According to r2SCAN, an O atom (bonded to 1 In, 1 Ga and 2 Zn; to 1 In, 1 Ga and 1 Zn without the defect; 3.56 Å from the defect) at interstitial H (charge -1; as H on metal; nearest metals Ga at 1.6 Å, In at 2.6 Å, Ga at 2.7 Å, Zn at 2.7 Å and Ga at 2.8 Å) in non-crystalline In–Ga–Zn oxide with [In]:[Ga]:[Zn] = 2:1:1 (remark: such values missed their lab check; a learned potential made the glass; usually not the lowest form at this charge) has a C_Q (e²qQ/h) of ¹⁷O of -2.17 MHz and a quadrupolar asymmetry parameter ηQ of 0.36.
At the LAK on r²SCAN geometries level, an O atom (bonded to 3 In; 3.37 Å from the defect) at an O vacancy (charge 0; the missing O was bonded to 4 In; nearest metals In at 1.7 Å, In at 2.2 Å, In at 2.3 Å, In at 2.6 Å and In at 3.8 Å) in a-In₂O₃ (remark: such values missed their lab check; a learned potential made the glass; it may ionize in a larger cell; includes a lasting rearrangement of the glass) shows a C_Q (e²qQ/h) of ¹⁷O of 3.91 MHz.
According to LAK on r²SCAN geometries, an O atom (bonded to 4 Zn; 3.37 Å from the defect) at an O vacancy (charge +2; the missing O was bonded to 4 Zn; nearest metals Zn at 2.1 Å, Zn at 2.4 Å, Zn at 2.5 Å, Zn at 2.5 Å and Zn at 3.0 Å) in amorphous gallium zinc oxide with an atomic Ga:Zn ratio of 1:5 (remark: such values missed their lab check; a learned potential made the glass) has a C_Q (e²qQ/h) of ¹⁷O of 1.46 MHz.
According to r²SCAN with semicore states, an O atom (bonded to 1 In, 2 Ga and 1 Zn at 1.83 to 2.42 Å) in non-crystalline In–Ga–Zn oxide with [In]:[Ga]:[Zn] = 2:3:1 (undefected host, quenched structure no. 7) (remark: such values missed their lab check; a learned potential made the glass) has a C_Q (e²qQ/h) of ¹⁷O of 4.26 MHz.
According to HSE06 on r²SCAN geometries, an O atom (bonded to 1 In and 3 Zn; 3.79 Å from the defect) at an O vacancy (charge 0; the missing O was bonded to 4 Zn; nearest metals Zn at 1.6 Å, Zn at 1.8 Å, Zn at 1.9 Å, Zn at 2.1 Å and Zn at 3.5 Å) in amorphous indium zinc oxide with an atomic In:Zn ratio of 1:3 (remark: such values missed their lab check; a learned potential made the glass; the sign means little, as η is near 1) has a C_Q (e²qQ/h) of ¹⁷O of -2.72 MHz.
At the HSE06 on r²SCAN geometries level, an O atom (bonded to 2 In and 1 Ga; 3.11 Å from the defect) (the lower in coupling of 2 such) at an O vacancy (charge +2; the missing O was bonded to 3 In; nearest metals In at 2.3 Å, In at 2.5 Å, In at 2.8 Å, In at 3.0 Å and In at 3.1 Å) in non-crystalline In–Ga–Zn oxide with [In]:[Ga]:[Zn] = 4:1:1 (remark: such values missed their lab check; a learned potential made the glass) shows a C_Q (e²qQ/h) of ¹⁷O of 5.13 MHz.
At the HSE06 on r²SCAN geometries level, an O atom (bonded to 3 In and 1 Zn; 3.52 Å from the defect) at an O vacancy with one H 2.3 Å away (charge -1; as H on metal; the missing O was bonded to 3 In and 1 Ga; the metals nearest to the vacant site are Ga at 1.8 Å, In at 2.1 Å, In at 2.3 Å, In at 2.7 Å and Zn at 3.0 Å) in amorphous In-Ga-Zn oxide (In:Ga:Zn = 3:1:2) (remark: such values missed their lab check; a learned potential made the glass; the structure isn't a minimum in HSE06; it may ionize in a larger cell; metals trap two of the electrons, and in HSE06 such forms are almost never as stable as charge +1) shows a C_Q (e²qQ/h) of ¹⁷O of -3.51 MHz.
According to HSE06 on r²SCAN geometries, an O atom (bonded to 2 In, 1 Ga and 1 Zn; 3.68 Å from the defect) at interstitial H (charge +1; as a hydroxyl; nearest metals Zn at 2.4 Å, Ga at 2.4 Å, In at 2.4 Å, In at 2.5 Å and Zn at 2.6 Å) in non-crystalline In–Ga–Zn oxide with [In]:[Ga]:[Zn] = 5:1:3 (remark: such values missed their lab check; a learned potential made the glass) has a C_Q (e²qQ/h) of ¹⁷O of 2.38 MHz.
According to LAK on r²SCAN geometries, an O atom (bonded to 3 In and 1 Ga; 2.77 Å from the defect) at an O vacancy holding one H (charge +1; as H on metal; the missing O was bonded to 2 Ga; nearest metals Ga at 1.8 Å, Ga at 2.0 Å, Ga at 2.7 Å, In at 3.3 Å and In at 3.6 Å) in amorphous In-Ga oxide (In:Ga = 1:2) (remark: such values missed their lab check; a learned potential made the glass) has a C_Q (e²qQ/h) of ¹⁷O of 3.26 MHz.
According to r2SCAN, an O atom (bonded to 1 In, 1 Ga and 2 Zn; 2.49 Å from the defect) at interstitial H (charge -1; as H on metal; nearest metals Zn at 1.7 Å, Ga at 1.9 Å, Ga at 2.8 Å, In at 2.8 Å and Zn at 2.9 Å) in non-crystalline In–Ga–Zn oxide with [In]:[Ga]:[Zn] = 1:3:6 (remark: such values missed their lab check; a learned potential made the glass; usually not the lowest form at this charge) has a C_Q (e²qQ/h) of ¹⁷O of -2.13 MHz and a quadrupolar asymmetry parameter ηQ of 0.76.
At the r²SCAN with semicore states level, an O atom (bonded to 3 Ga at 1.85 to 1.98 Å) in amorphous gallium zinc oxide with an atomic Ga:Zn ratio of 5:1 (undefected host, quenched structure no. 4) (remark: such values missed their lab check; a learned potential made the glass) shows a C_Q (e²qQ/h) of ¹⁷O of 6.14 MHz.
At the LAK on r²SCAN geometries level, an O atom (bonded to 2 Ga and 1 Zn; 3.20 Å from the defect) at an O vacancy (charge +2; the missing O was bonded to 1 In and 2 Zn; nearest metals Zn at 2.0 Å, In at 2.2 Å, Zn at 2.4 Å, Ga at 2.7 Å and Ga at 2.7 Å) in a-InGaZnO₄ (remark: such values missed their lab check; a learned potential made the glass) shows a C_Q (e²qQ/h) of ¹⁷O of 5.52 MHz.